HSE06 with spin-orbit coupling run on LiBiHgAl2Te3 [Pmm2] finished: difference between the minimum direct gap and the fundamental gap (HSE06+SOC) = 0.00 eV
HSE06 with spin-orbit coupling run on Ba8Bi3C6H6Te3I4F15 [P3, no. 143] finished: difference between the minimum direct gap and the fundamental gap (HSE06+SOC) = 0.02 eV